Formula & Space group & Case & Functional & Work function [eV] \\
\hline
La2TlIn & P4/mmm & (212) slab & r2SCAN & 2.89 \\